Calculated properties

The reaction O(surface) + F2(g) → 2 F(surface) + 1/2 O2(g) on initially pristine α-Al$_{2}$O$_{3}$(0001) after substitution of 2 F for each of 7.3 O atoms per nm² (1.37 nm² slab cell) was studied in r²SCAN+rVV10 (remark: not checked against measurements; a rebuilt layer, which a real surface needn't reach), where its mean reaction energy (from zero up to this coverage) equals -5.51 eV.
Ni(111) with adsorbed CHNHC was studied in RPBE//rev-vdW-DF2 (remark: the same calculation in rev-vdW-DF2 missed its lab check), where its formation energy (against CH4(g), NH3(g) and H2(g)) equals 4.65 eV.
the gas-phase reaction Pb(NEtMe)2 → Pb(NEtMe) + NEtMe was studied in r²SCAN-D4//PBE0-D3(BJ) (remark: not checked against measurements), where its bond dissociation enthalpy at 298 K equals 171.6 kJ/mol.
A Ga atom (bonded to 4 O; 3.52 Å from the defect) at an O vacancy holding one H (charge -1; as H on metal; the missing O was bonded to 1 In, 1 Ga and 1 Zn; nearest metals Ga at 1.8 Å, Zn at 1.9 Å, In at 2.6 Å, Ga at 2.8 Å and Ga at 3.4 Å) in low-density non-crystalline InGaZnO$_{4}$ (mass density 5.53 g/cm³) was studied in r2SCAN (remark: not checked against measurements; a learned potential made the glass; metals trap two of the electrons, and in HSE06 such forms are almost never as stable as charge +1; without the cell's charged background, about 0.2 eV higher per unit of positive charge; with the core hole its sign may differ), where its initial-state Ga 1s binding-energy shift (relative to its element's mean in the defect-free film) equals 0.40 eV and its initial-state Ga 1s binding-energy shift (relative to the same atom without the defect) equals 0.06 eV.